DFT results

crystal & space group & system & functional & remark & highest optical phonon frequency at Γ [cm^-1] \\
\hline
GaAlN2 & Pmmn & at 4 GPa & PBEsol & without LO-TO splitting & 689 \\
Ga$_6$P$_5$Sb & P3m1, #156 & - & r2SCAN & without LO-TO splitting & 378 \\
ordered In$_{0.5}$Ga$_{0.5}$Te & P3m1, #156 & - & rVV10 & without LO-TO splitting & 228 \\
SrAlF$_6$ & Fm$\bar{3}$m, #225 & - & LDA & without LO-TO splitting & 635 \\
Cd5HgS4Se2 & P3m1 & - & PET-OMAD-S+D3(BJ) (machine-learned potential) & without LO-TO splitting & 302 \\
Ta2Sn & I4/mmm & - & PBEsol & without LO-TO splitting & 197 \\
Ni$_2$Ga$_2$Sn & P$\bar{3}$m1, #164 & -4.5% biaxial strain in the (0001) plane, other dimensions held & HSE03 & without LO-TO splitting & 279 \\
SrIn$_5$ & P6/mmm, #191 & +2.25% shear strain between [11-20] and [0001] & PET-MAD-S 1.6 (machine-learned potential) & without LO-TO splitting & 134 \\